Simulation summary

Formula, Theory, Remark, Segregation energy from its most stable site in bulk Ru (negative if bound) [eV]
nitrogen diffusion along the (10-13)[1-210] symmetric tilt grain boundary in hexagonal close-packed ruthenium, DFT (PBEsol), the same calculation in r2SCAN missed its lab check, -1.34